DFT results

Q: What does r²SCAN give for orthorhombic Ta6MoFe5 [Cmmm]?
A: The net spin moment with SOC is 0.80 μB per formula unit.

Q: What does r²SCAN give for rhombohedral Rb10Au4S [R-3m]?
A: The net spin moment with SOC is 2.92 μB per formula unit.

Q: What does r²SCAN give for Ba4SrAu2 [Ima2]?
A: The net spin moment with SOC is 0.45 μB per formula unit.

Q: What does r²SCAN give for V2Ni8Pt [C2/m]?
A: The net spin moment with SOC is 2.44 μB per formula unit.

Q: What does r²SCAN give for tetragonal Ca3Sn2 [P4/mbm]?
A: The net spin moment with SOC is 0.48 μB per formula unit.

Task: estimate the r²SCAN result for hexagonal Ba2Au2SnAs [P-6m2].
Answer: net spin moment with SOC 0.23 μB per formula unit

Task: estimate the r²SCAN result for La5Ag2Bi [I4/mcm].
Answer: net spin moment with SOC 0.53 μB per formula unit

Task: estimate the r2SCAN+rVV10 result for monoclinic Sr6Sb2PSe [P2_1/c].
Answer: net spin moment with SOC 0.97 μB per formula unit

Task: estimate the r2SCAN+rVV10 result for monoclinic BiMo2O7(O3) [P2_1/m].
Answer: net spin moment with SOC 1.00 μB per formula unit

Task: estimate the r2SCAN+rVV10 result for rhombohedral La8PtAs3Te4 [R-3m].
Answer: net spin moment with SOC 2.02 μB per formula unit

Task: estimate the r2SCAN+U result for triclinic Ca8Fe5W3O24 [P-1].
Answer: net spin moment with SOC 13.99 μB per formula unit

Q: What does r²SCAN give for monoclinic Bi5Ga2O12 [C2/m]?
A: The net spin moment with SOC is 0.97 μB per formula unit.